First-principles data

crystal; symmetry; system; theory; remark; result
Ruddlesden-Popper Sr3Ti2O7 with Sr-site Ba substitution (x = 4/2 per formula unit); -; lowest arrangement found, stress-free, space group Fmm2; DD-PBE0 on r2SCAN+rVV10 geometries; not checked against measurements; computed band gap Eg 3.7 eV
planar-constrained hexagonal h-Al0.67Sc0.33N with 4.17% of the cations replaced by B; -; stress-free, Al30Sc16B2N48 SQS supercell, one configuration; r2SCAN+rVV10; the same calculation in HSE06 missed its lab check; computed band gap Eg (counting any defect levels) 2.0 eV
B1-phase Al0.75Sc0.25N with Y occupying 4.17% of cation sites; -; stress-free, Al34Sc12Y2N48 SQS supercell, one configuration; DFT (PBEsol); the same calculation in HSE06 missed its lab check; computed band gap Eg (counting any defect levels) 1.3 eV
perovskite (SrTiO3)_4 containing 1 substitutional Hf at Ti positions; -; film orientation: (001), biaxial strain: -2%, SG: P4; DFT (PBEsol); "not checked against measurements; for one orientation of the dopants"; computed band gap Eg 2.1 eV
zinc blende AlN with Ca on 16.7% of the cation sites and Ti on 16.7% of the cation sites; -; stress-free, one quasi-random Al32Ca8Ti8N48 cell; HSE06 on r2SCAN+rVV10 geometries; this method missed its lab check; computed band gap Eg (counting any defect levels) 2.6 eV
monoclinic (P21/c) Hf0.5Zr0.5O2 with Ga on 6.25% of the cation sites and compensating vacancies on 1.56% of the O sites; -; clamped to the polar phase's (111) plane at +3% biaxial strain, in its own lowest orientation, one quasi-random Hf15Zr15Ga2O63 cell; DFT (LDA); not checked against measurements; computed band gap Eg (counting any defect levels) 3.7 eV
Hf0.5Zr0.5O2 (Pca2₁) doped with Si at 6.25% of the cation sublattice; -; epitaxially strained to the (111) plane of the polar phase at -1% biaxial strain, in its own lowest-energy orientation, single Hf15Zr15Si2O64 SQS; r2SCAN+rVV10; not checked against measurements; computed band gap Eg (counting any defect levels) 4.6 eV
anatase TiO2 supercell of 8 formula units with 2 Ti replaced by Y and 2 Li added interstitially; -; minimum-energy configuration among those examined, no residual stress, sp. gr. P-1; r2SCAN+rVV10; "not checked against measurements; the anatase cell is partly reconstructed"; computed band gap Eg 2.5 eV
defect-pyrochlore CaZrO3; -; stress-free, space group Fd-3m; HSE06 on r2SCAN+rVV10 geometries; "not checked against measurements; the defect-pyrochlore cell is probably only metastable; the defect-pyrochlore cell's phonons weren't tested"; computed band gap Eg 1.6 eV
wurtzite GaN doped with 16.7% In on the cation sites; -; stress-free, Ga40In8N48 SQS supercell, one configuration; hybrid DFT (HSE06); this method missed its lab check; computed band gap Eg (counting any defect levels) 2.6 eV
P42/nmc tetragonal Hf0.5Zr0.5O2, Sr on 6.25% of cation sites, compensating O vacancies on 3.12% of O sites; -; stress-free, Hf15Zr15Sr2O62 SQS supercell, one configuration; DFT (PBEsol); "not checked against measurements; the tetragonal cell is distorted, and is tetragonal only on average"; computed band gap Eg (counting any defect levels) 3.9 eV
(Zn, Ta) co-doped SrTiO3 perovskite (1 Zn and 2 Ta on Ti sites per 8 f.u.); -; lowest-energy configuration found, zero stress, space group P1; HSE06 on r2SCAN+rVV10 geometries; "not checked against measurements; its symmetry isn't settled"; computed band gap Eg 3.0 eV
Nb3Cl7; Cmce; -; r2SCAN+rVV10//rev-vdW-DF2; on a k-mesh that can miss the band edges; computed band gap Eg 1.0 eV
wurtzite ZnO with Na on 25% of the cation sites and Ga on 25% of the cation sites; -; stress-free, one quasi-random Zn24Na12Ga12O48 cell, lowest unconstrained path found for polarization reversal in 48 formula units; HSE06 on r2SCAN+rVV10 geometries; -; computed band gap Eg (at the transition state) 2.0 eV
GaN (wurtzite), Mg content 8.33% and Zr content 8.33% of cation sites; -; (0001) film, biaxial strain ε = 0%, one quasi-random cation arrangement in a Ga40Mg4Zr4N48 cell; DFT (PBEsol); the same calculation in HSE06 missed its lab check; computed band gap Eg (counting any defect levels) 1.8 eV
Zn-doped polar orthorhombic Hf0.5Zr0.5O2 (Pca2₁) with Zn on 3.12% of cation sites and charge-compensating vacancies on 1.56% of O sites; -; (001) film, biaxial strain ε = +2%, one quasi-random cation arrangement in a Zr16Hf15ZnO63 cell; DFT (PBEsol); not checked against measurements; computed band gap Eg (counting any defect levels) 3.5 eV
TiO2:In,Sb (α-PbO2 type, 1 In_Ti + 1 Sb_Ti per 8 f.u.); -; lowest-energy configuration found, zero stress, space group C2; HSE06 on r2SCAN+rVV10 geometries; "not checked against measurements; the α-PbO2-type cell's phonons weren't tested"; computed band gap Eg 4.0 eV
Sc-doped polar orthorhombic Hf0.5Zr0.5O2 (Pca2₁) with Sc on 6.25% of cation sites and charge-compensating vacancies on 1.56% of O sites; -; (001) film, biaxial strain ε = -1%, one Hf15Zr15Sc2O63 quasirandom cell, lowest-lying unconstrained +P to −P path found, 32 f.u.; HSE06 on r2SCAN+rVV10 geometries; -; computed band gap Eg (at the transition state) 5.3 eV
wurtzite GaN with Nd on 25% of the cation sites; -; stress-free, one quasi-random Ga36Nd12N48 cell; DFT (PBEsol); "the same calculation in HSE06 missed its lab check; 4f levels left out"; computed band gap Eg (counting any defect levels) 1.4 eV
rutile TiO2/ZrO2 (100) superlattice; -; 5/1 cation-layer sequence, zero stress, sp. gr. P2; DD-PBE0 on r2SCAN+rVV10 geometries; "not checked against measurements; the rutile cell can't hold a distortion that may lower it"; computed band gap Eg 3.2 eV
wurtzite Al0.67Sc0.33N with La on 16.7% of the cation sites; -; (0001) film at +3% biaxial strain, one quasi-random Al24Sc16La8N48 cell; HSE06 on r2SCAN+rVV10 geometries; this method missed its lab check; computed band gap Eg (counting any defect levels) 3.1 eV
Sr-doped rutile TiO2 with 2 Sr replacing Ti and 2 O vacancies per 8 formula units; -; lowest-energy configuration found, zero stress, space group P1; DD-PBE0 on r2SCAN+rVV10 geometries; "not checked against measurements; the rutile cell is probably only metastable; the rutile cell is partly reconstructed; functionals give different forms of the rutile cell"; computed band gap Eg 5.0 eV
t-ZrO2 (space group P42/nmc) with 3.12% Ge on cation sites and 1.56% uncompensated V_O per O site; -; stress-free, Zr31GeO63 SQS supercell, one configuration; r2SCAN+rVV10; not checked against measurements; computed band gap Eg (counting any defect levels) 3.1 eV
orthorhombic (oIII, Pca2_1) ZrO2 with 1.56% of its oxygen sites left vacant without charge compensation; -; tetragonal-phase-mediated homogeneous ferroelectric switching, Zr32O63 supercell, zero external stress; HSE06 on r2SCAN+rVV10 geometries; -; computed band gap Eg (at the transition state) 2.2 eV
wurtzite GaN with Dy on 4.17% of the cation sites; -; stress-free, one quasi-random Ga46Dy2N48 cell; hybrid DFT (HSE06); "this method missed its lab check; 4f levels left out"; computed band gap Eg (counting any defect levels) 3.2 eV
planar-constrained hexagonal h-GaN with 33.3% of the cations replaced by Nd; -; stress-free, Ga32Nd16N48 SQS supercell, one configuration; DFT (LDA); "the same calculation in HSE06 missed its lab check; 4f levels left out"; computed band gap Eg (counting any defect levels) 1.1 eV
180° polarization domain wall on the (010) plane of orthorhombic ZrO2 (space group No. 29, Pca2_1); -; with the tetragonal pattern reversed and the polar layers shifted by half a cell, at -3% biaxial strain across the polar axis; r2SCAN+rVV10; not checked against measurements; "computed band gap Eg (of a single domain, on the supercell's k-mesh) 4.3 eV; computed band gap Eg (with the walls, on the supercell's k-mesh) 3.8 eV; VBM position relative to the single-domain VBM 0.45 eV; conduction-band edge shift relative to a single domain -0.01 eV"
planar-constrained hexagonal h-Ga0.75Sc0.25N with 16.7% of the cations replaced by Gd; -; stress-free, Ga28Sc12Gd8N48 SQS supercell, one configuration; DFT (LDA); "the same calculation in HSE06 missed its lab check; 4f levels left out"; computed band gap Eg (counting any defect levels) 1.4 eV
(111)-oriented SrTiO3/LaAlO3 perovskite superlattice; -; 3/1 cation-layer sequence, zero stress, sp. gr. P1; DD-PBE0 on r2SCAN+rVV10 geometries; not checked against measurements; computed band gap Eg 4.0 eV
Gd-Nb co-doped Pbcn HfO2 (3.12 cat.% Gd, 3.12 cat.% Nb); -; stress-free, Hf30GdNbO64 SQS supercell, one configuration; r2SCAN+rVV10; "not checked against measurements; 4f levels left out"; computed band gap Eg (counting any defect levels) 4.1 eV
GaN (wurtzite), Li content 2.08% and Hf content 4.17% of cation sites; -; stress-free, Ga45Hf2LiN48 SQS supercell, one configuration; DFT (PBEsol); the same calculation in HSE06 missed its lab check; computed band gap Eg (counting any defect levels) 1.4 eV
polar orthorhombic (Pca21) HfO2 with La on 12.5% of the cation sites and compensating vacancies on 3.12% of the O sites; -; (001) film at 0% biaxial strain, one quasi-random Hf28La4O62 cell; DFT (PBEsol); not checked against measurements; computed band gap Eg (counting any defect levels) 3.8 eV